Simulation summary

Q: What does DD-PBE0 on HSE06 geometries give for Fᵢ in InGaZnO₄ (indium gallium zinc oxide) (space group No. 10) (Ga and Zn ordered in rows, charge 0, spin 1/2, about Cs symmetry, nucleus: Ga with 5 O at 1.90 to 2.00 Å, 2.0 Å from the atom with the most spin)?
A: The quadrupole coupling eQVzz/h of ⁶⁹Ga is 10.5 MHz and the net spin on the atom (in its Voronoi cell) is -0.012 electrons.

Q: What does DFT (PBEsol) give for ZrO₂ in the tetragonal P42/nmc phase with 6.25% titanium substitution on the cation sublattice (lattice-matched to the polar phase's (111) plane under +1% biaxial strain, own minimum-energy orientation, cation disorder from a single Zr₃₀Ti₂O₆₄ SQS) (remark: not checked against measurements)?
A: The calculated band gap (counting any defect levels) is 3.38 eV.